Computed values

With HSE06, we obtain for B₄N₃As in P3m1 a calculated band gap of 0.0 eV.
With r²SCAN, we obtain for Cd₂Mg₄S₅Se in R3m a hole mass (harmonic mean over directions) of 0.673 m_e.
With r²SCAN, we obtain for Y2In3Ga3N8 in P3m1 a volume of 15 Å³ per atom.
With r²SCAN, we obtain for Cu3S2 in R32 (on the lattice of Pd3S2) a mean distance to the nearest neighbour of 2.396 Å and a mean distance from the Cu site to its 8 nearest neighbours of 2.620 Å.
With HSE06, we obtain for LiNi₂P₂ in I4/mmm (+4.5% biaxial strain in the (001) plane) a density of states within about 0.2 eV of the Fermi level of 0.364 states/eV per atom, an energy relative to the unstrained cell of 28.90 meV/atom and a mean in-plane stress, positive in tension of 7.047 GPa.
With LDA, we obtain for RbKPdC₂ in P3m1 a volume of 23 Å³ per atom.
Calculations on MoTaNbC₃ in P-3m1 with PET-OMat-S (machine-learned potential) yield a shear modulus (Hill average) of 165.9 GPa, a Young's modulus (Hill average) of 421.4 GPa, an elastic constant C11 of 511.8 GPa, an elastic constant C12 of 189.4 GPa, an elastic constant C13 of 217.8 GPa and an elastic constant C33 of 473.8 GPa.
Calculations on Nb₄TiCN₄ in P-6m2 with HSE06 yield a lowest optical phonon at the zone centre (negative if imaginary) of 94.30 cm⁻¹.